compound & symmetry & functional & remark & maximum zone-center phonon frequency (no LO-TO splitting) [cm⁻¹] \\
\hline
La2InGaO6 & R-3 & HSE06 & without LO-TO splitting & 686 \\